DFT results

We ran r2SCAN+rVV10 on cubic rocksalt (B1) AlN with lithium and tantalum substituting 12.5% and 12.5% of the cations, respectively (fully relaxed Al₃₆Li₆Ta₆N₄₈ supercell, one special quasi-random structure) and found that its cell volume per cation is 17.42 Å3. When the (404̄3) twin boundary in WC-type TaN is calculated with DFT (PBEsol) (remark: not checked against measurements; a lower structure may exist; the cut leaves faces that lie above the crystal's plain ones), the work of separation of the interface is 4.20 J m-2. We ran LAK on r2SCAN geometries on a Ga atom (bonded to 5 O at 1.86 to 2.00 Å) in amorphous InGaZnO₄ cooled from the melt at 3 K/ps (sample 6, generated by quenching, no defect introduced) (remark: such values missed their lab check; a learned potential made the glass) and found that its ⁷¹Ga C_Q is -6.7 MHz. When In-site-doped InSb (F-43m) with 4.5×10²⁰ Al atoms per cm³ (3.12% of that sublattice) (neutral dopants in a periodic supercell, lattice constants fixed at the undoped r2SCAN+rVV10 values, without SOC) is calculated with TASK on r2SCAN geometries (remark: not checked against measurements), the conduction-band velocity normalised to the undoped value, after correction for supercell folding, at the energy to which one electron per dopant would fill the band is 0.99, the spectral weight of the unfolded conduction band at the hypothetical EF for n = N_dopant is 99 %, the projection of the conduction band onto Al atoms at the Fermi energy for one electron per dopant atom is 0.8 % and the projected weight of the undoped conduction band on the atom to be replaced, at the level one electron per dopant would reach is 1.5 %. When F/1T-ZrS₂ monolayer (single adatom) is calculated with r2SCAN+rVV10 (remark: this method missed its lab check on barriers; may depend on the cell and k-mesh), the adatom migration barrier for hopping in the most favourable direction is 0.724 eV. When Lu on Hf's site next to interstitial Cu in monoclinic HfO2 (space group P21/c) (charge -1, spin 1/2, about C1 symmetry, nucleus: Hf with 7 O at 2.07 to 2.28 Å and 1 Cu at 2.69 Å, 2.69 Å from the atom with the most spin) is calculated with DD-PBE0 on HSE06 geometries (remark: hardly checked against measurements for such a metal; this charge is never the stable one; the orbital term is left out, and may be large; the isotropic part lacks core polarization), the ¹⁷⁷Hf isotropic hyperfine parameter a_iso is -2.20 MHz and the axial part (A∥ − A_iso)/2 of the ¹⁷⁷Hf hyperfine tensor is 3.56 MHz. We ran optB88-vdW//rev-vdW-DF2 on the reaction AlCl2* + CuI* → AlCl2I* + Cu* on Al/Cu-terminated η2-CuAl(001) (axes b < c < a) (remark: this method puts whole depositions too far uphill) and found that its reaction energy with each species adsorbed separately is 0.23 eV. We ran DD-PBE0 on HSE06 geometries on Ti incorporated on the Mg sublattice neighboring F incorporated on the O sublattice in MgO (charge +1, spin 1, about C4v symmetry, nucleus: O with 5 Mg at 2.05 to 2.11 Å and 1 Ti at 2.16 Å, 2.16 Å from the atom with the most spin) and found that its isotropic ¹⁷O HFCC is 0.92 MHz, its ¹⁷O dipolar hyperfine coupling T (A∥ = a_iso + 2T) is 1.83 MHz, its ¹⁷O NQCC is -0.40 MHz and its Voronoi spin population of the atom is 0.057 electrons.